With ωB97M-V/SMD//B3LYP-D4 with no outer waters, we obtain for the aqueous [Zr(C2H4NO2)(C2H5NO2)(OH)(H2O)3]²⁺ ion (pentagonal bipyramidal, singlet, ligand bound by 1 amine N and 2 carboxyl O, protonated at amine N; ligand, in any protonation state: glycinate) a min. Wiberg BO for Zr–O(carboxyl) of 0.43, a highest Zr–O(carboxyl) Wiberg bond order of 0.56, a Wiberg bond index between Zr and the amine N of the ligand of 0.41, a Wiberg index for the zirconium–hydroxide bond of 1.08, a lowest Zr–OH2 Wiberg bond index of 0.33 and a maximum zirconium–water bond order (Wiberg) of 0.39.